First-principles data

Within HSE06+D3(BJ), As4TeSe3Cl4 (space group #1) (remark: doubtful: it includes the strain energy of another functional's geometry) is found to have an enthalpy of mixing ΔH_mix from the C2/m end members AsSeCl and AsTeCl of 5.183 meV per atom.